Computed values

PBEsol run on SrSi2, thin (11-20)-oriented layer, roughly 10 Å in thickness, outermost Sr sites occupied by Ca finished: mean distance to the nearest neighbour = 2.657 Å, height between the outermost atoms = 8.258 Å, distance from a replaced site to the nearest atom of the rest of the film = 3.295 Å
LDA run on Al2AsP (P3m1), (11-20) surface, 5.9 Å film finished: mean distance to the nearest neighbour = 2.359 Å, distance between the film's outermost nuclei = 4.433 Å, shortest distance between two atoms = 2.296 Å
PBEsol run on (10-10) NiFe surface (R-3m), t_film = 3.6 Å finished: mean distance to the nearest neighbour = 2.379 Å, distance between the film's outermost nuclei = 2.673 Å, shortest distance between two atoms = 2.370 Å
PBEsol run on HfTiO4 (P21), (001) surface, 10.1 Å film finished: mean distance to the nearest neighbour = 1.961 Å, distance between the film's outermost nuclei = 9.309 Å, shortest distance between two atoms = 1.884 Å
PBEsol run on (010) Mg2HgZnSe4 surface (Cm), t_film = 4.2 Å finished: mean distance to the nearest neighbour = 2.448 Å, distance between the film's outermost nuclei = 2.908 Å, shortest distance between two atoms = 2.361 Å
PBE run on (110) LiAg2Cd surface (Fm-3m), t_film = 11.7 Å finished: mean distance to the nearest neighbour = 2.815 Å, distance between the film's outermost nuclei = 9.615 Å, shortest distance between two atoms = 2.777 Å
PBE run on (11-20) HfMoCN surface (P3m1), t_film = 4.5 Å finished: mean distance to the nearest neighbour = 2.084 Å, distance between the film's outermost nuclei = 3.053 Å, shortest distance between two atoms = 2.022 Å
PBEsol run on (10-10) NiAs-type PtBi surface, t_film = 3.8 Å finished: mean distance to the nearest neighbour = 2.767 Å, distance between the film's outermost nuclei = 2.142 Å, shortest distance between two atoms = 2.742 Å
r2SCAN run on Ni3In2Bi2 (C2/m), (001) surface, 15.4 Å film finished: mean distance to the nearest neighbour = 2.609 Å, distance between the film's outermost nuclei = 13.92 Å, shortest distance between two atoms = 2.464 Å
PBE run on LiYAlSi2 (Imm2), (100) surface, 6.0 Å film finished: mean distance to the nearest neighbour = 2.620 Å, distance between the film's outermost nuclei = 4.225 Å, shortest distance between two atoms = 2.376 Å
PBE run on B2 PdAl (Pm-3m), (110) surface, 10.9 Å film finished: mean distance to the nearest neighbour = 2.609 Å, distance between the film's outermost nuclei = 8.783 Å, shortest distance between two atoms = 2.565 Å
PBEsol run on Li (Fm-3m), (001) surface, 19.4 Å film finished: mean distance to the nearest neighbour = 3.048 Å, distance between the film's outermost nuclei = 17.24 Å, shortest distance between two atoms = 3.039 Å
PBE run on (100) ordered Mg0.6Zn0.4O surface (C2/m), t_film = 8.7 Å finished: mean distance to the nearest neighbour = 1.998 Å, distance between the film's outermost nuclei = 7.814 Å, shortest distance between two atoms = 1.877 Å
PBE run on (001) Mo surface (Im-3m), t_film = 6.3 Å finished: mean distance to the nearest neighbour = 2.609 Å, distance between the film's outermost nuclei = 4.413 Å, shortest distance between two atoms = 2.609 Å
PBEsol run on (010) ordered Mg0.5Zn0.5O surface (Pmc21), t_film = 11.2 Å finished: mean distance to the nearest neighbour = 1.932 Å, distance between the film's outermost nuclei = 9.326 Å, shortest distance between two atoms = 1.891 Å
PBE run on (010) CaV2O6 surface (C2/m), t_film = 7.3 Å finished: mean distance to the nearest neighbour = 1.764 Å, distance between the film's outermost nuclei = 6.059 Å, shortest distance between two atoms = 1.645 Å
PBEsol run on (110) face-centered cubic Pd surface, t_film = 16.4 Å finished: mean distance to the nearest neighbour = 2.703 Å, distance between the film's outermost nuclei = 14.90 Å, shortest distance between two atoms = 2.668 Å
LDA run on (001) ZnSb2 surface (Pa-3), t_film = 6.6 Å finished: mean distance to the nearest neighbour = 2.688 Å, distance between the film's outermost nuclei = 5.272 Å, shortest distance between two atoms = 2.669 Å
PBE run on (110) zinc-blende GaAs surface (F-43m), t_film = 8.1 Å finished: mean distance to the nearest neighbour = 2.479 Å, distance between the film's outermost nuclei = 6.636 Å, shortest distance between two atoms = 2.466 Å
PBE+D3(BJ) run on WMo2S6 (Cm), atomically thin sheet, 2 layers thick finished: mean distance to the nearest neighbour = 2.402 Å, height between the outermost atoms = 9.174 Å, mean spacing of the layers = 6.037 Å
PBEsol run on (001) ordered Ge0.5Si0.5O2 surface (P21), t_film = 14.1 Å finished: mean distance to the nearest neighbour = 1.647 Å, distance between the film's outermost nuclei = 13.67 Å, shortest distance between two atoms = 1.619 Å
PBEsol run on (001) MgHg2 surface (C2/m), t_film = 20.3 Å finished: mean distance to the nearest neighbour = 2.929 Å, distance between the film's outermost nuclei = 18.85 Å, shortest distance between two atoms = 2.866 Å
r2SCAN run on (010) wolframite-type ScTaO4 surface (P2/c), t_film = 17.0 Å finished: mean distance to the nearest neighbour = 1.937 Å, distance between the film's outermost nuclei = 15.76 Å, shortest distance between two atoms = 1.862 Å
PBE run on Zr2TiN3 (I4/mmm), (001) surface, 20.3 Å film finished: mean distance to the nearest neighbour = 2.179 Å, distance between the film's outermost nuclei = 18.02 Å, shortest distance between two atoms = 2.075 Å
PBEsol run on (11-20) Zr2NC surface (R-3m), t_film = 6.5 Å finished: mean distance to the nearest neighbour = 2.152 Å, distance between the film's outermost nuclei = 4.801 Å, shortest distance between two atoms = 2.137 Å
r2SCAN run on TaMoCN (P-6m2), (11-20) surface, 5.8 Å film finished: mean distance to the nearest neighbour = 2.045 Å, distance between the film's outermost nuclei = 4.313 Å, shortest distance between two atoms = 2.005 Å
PBE run on α-Bi2Pd (C2/m), (001) surface, 16.8 Å film finished: mean distance to the nearest neighbour = 2.851 Å, distance between the film's outermost nuclei = 14.48 Å, shortest distance between two atoms = 2.813 Å
r2SCAN run on beta-Sn3N4 (P63/m), (10-10) surface, 7.6 Å film finished: mean distance to the nearest neighbour = 2.009 Å, distance between the film's outermost nuclei = 7.793 Å, shortest distance between two atoms = 1.961 Å
PBEsol run on (010) InGaAlN3 surface (Cm), t_film = 9.7 Å finished: mean distance to the nearest neighbour = 1.908 Å, distance between the film's outermost nuclei = 8.318 Å, shortest distance between two atoms = 1.795 Å
PBE run on (11-20) CdHgSSe surface (P3m1), t_film = 6.5 Å finished: mean distance to the nearest neighbour = 2.539 Å, distance between the film's outermost nuclei = 4.707 Å, shortest distance between two atoms = 2.474 Å
PBEsol run on (001) ZrNi4As2 surface (P42/mnm), t_film = 9.3 Å finished: mean distance to the nearest neighbour = 2.374 Å, distance between the film's outermost nuclei = 7.765 Å, shortest distance between two atoms = 2.275 Å
PBE run on (100) In2GaSb3 surface (I-4m2), t_film = 6.9 Å finished: mean distance to the nearest neighbour = 2.790 Å, distance between the film's outermost nuclei = 5.250 Å, shortest distance between two atoms = 2.696 Å